We ran r2SCAN on Sb incorporated on the Sn sublattice (Sb<sub>Sn</sub>) in MgTi<sub>4</sub>SnC<sub>2</sub> [No. 187] (substitution level 1/4) and found that its density of states within about 0.4 eV of the Fermi level is 0.535 states/eV per atom.
When MnCu3Te4 [P-43m] is calculated with HSE06, the largest spin moment on one atom is 4.131 μB.
When the (100) surface plane of LaGa<sub>3</sub>Al [No. 107] (6.7 Å thin film) is calculated with PET-OMAD-S (machine-learned potential), the surface energy is 0.6 J/m2.
When Co2Pt3Mn4 [C2/m] is calculated with TM (remark: doubtful: it includes the strain energy of another functional's geometry), the formation energy is -0.1 eV/atom.
We ran HISS on Pd substituting for Rh in MgZrRh [Pnma] (1 in 8) and found that its density of states within about 0.4 eV of the Fermi level is 0.465 states/eV per atom.
When Bi incorporated on the Ge sublattice (Bi<sub>Ge</sub>) in GeSi<sub>7</sub> [No. 115] (substitution level 1/4) is calculated with HSE06, the calculated widest gap near the Fermi level is 0.662 eV and the calculated gap between filled and empty levels is 0.000 eV.
We ran HSE06 on a neutral Mg self-interstitial (Mg<sub>i</sub>) in Ba<sub>2</sub>MgAu<sub>4</sub>Ge<sub>3</sub> [No. 115] (calculated in a cell of 30 atoms) and found that its density of states within about 0.4 eV of the Fermi level is 0.318 states/eV per atom.
When a sheet of GaAlSe3 [C2/m] (2 layers) is calculated with r2SCAN+D3(BJ), the mean distance to the nearest neighbour is 2.398 Å, the height between the outermost atoms is 19.07 Å and the mean spacing of the layers is 10.42 Å.
When wurtzite ZnS [No. 186] is calculated with LDA, the calculated band gap is 2.3 eV. Experimentally, it has a band gap of 3.91 eV (2H, 2 K, gap at Gamma).
We ran r2SCAN on a neutral In vacancy (V<sub>In</sub>) (site 2 of 5) in In<sub>2</sub>PAs [No. 25] (calculated in a cell of 32 atoms) and found that its mean outward shift of the defect site's first shell of neighbours is -0.114 Å and its largest shift of a host atom is 0.129 Å.
We ran r2SCAN+rVV10 on N substituting for S (site 1 of 2) in Hf3ZrS2Se6 [P3m1] (1 in 8) (remark: doubtful) and found that its substitution energy is 1.7 eV.
When an isolated sheet of ZrS<sub>2</sub> is calculated with MS2, the electron affinity is 5.2 eV.
When Gd substituting for Y (14-fold site) in Y6RuIn2 [P31m] (1 in 18) is calculated with PBEsol, the lattice constant a is 8.494 Å, the lattice constant c is 3.819 Å, the mean distance from the doped site to its 2 nearest neighbours is 2.781 Å and the change in volume per atom is -0.001 %.
When Rb<sub>2</sub>PdCl<sub>3</sub>I [No. 38] is calculated with PBEsol, the mean electron effective mass is 0.82 m_e.
We ran PBEsol on the (001) surface plane of MnTiF<sub>6</sub> [No. 225] (11.9 Å thin film) and found that its largest spin moment on one atom is 4.315 μB.
We ran r2SCAN on Ga incorporated on the vanadium sublattice (Ga<sub>V</sub>) in D022 VAl<sub>3</sub> (substitution level 1/9) and found that its lattice constant a is 3.788 Å, its lattice constant c is 8.181 Å, its mean distance from the doped site to its 12 nearest neighbours is 2.801 Å and its change in volume per atom is 1.620 %.
When Sn incorporated on the Bi sublattice (Sn<sub>Bi</sub>) in a sheet of SiBiTe<sub>3</sub> (substitution level 1/6) is calculated with r2SCAN, the lattice constant a is 7.310 Å, the height between the outermost atoms is 3.998 Å, the mean distance from the doped site to its 6 nearest neighbours is 3.116 Å and the change in area per atom is -0.696 %.
We ran LDA on the AuNSr2(110) surface [P21/m] (8.9 Å thick layer) and found that its electron affinity is 1.6 eV.
When Hf<sub>3</sub>Sn<sub>2</sub>S<sub>5</sub>Se<sub>5</sub> [No. 156] is calculated with r2SCAN0, the calculated widest gap near the Fermi level is 1.983 eV and the calculated gap between filled and empty levels is 1.983 eV.
When Al incorporated on the Zn sublattice (Al<sub>Zn</sub>) (site 1 of 4) in MgZnSe<sub>2</sub> [No. 8] (substitution level 1/8) is calculated with optB86b-vdW (remark: doubtful: it includes the strain energy of another functional's geometry), the substitution energy is 0.8 eV.
We ran HSE06+D3 on an isolated sheet of KPb<sub>2</sub>C<sub>2</sub>O<sub>6</sub>F [No. 194] (number of layers: 2) and found that its cleavage energy is 0.4 J/m2.
We ran PBEsol on YZrTiNi9 [R3m] and found that its formation energy is -0.4 eV/atom.
We ran r2SCAN on the (110) surface plane of RhPt<sub>4</sub>Al<sub>5</sub> [No. 83] (19.1 Å thin film) and found that its density of states within about 0.2 eV of the Fermi level is 0.350 states/eV per atom.
We ran HSE06 on the (110) surface plane of Sc<sub>2</sub>TiZn<sub>3</sub> [No. 123] (9.1 Å thin film) and found that its calculated band gap is 0.0 eV.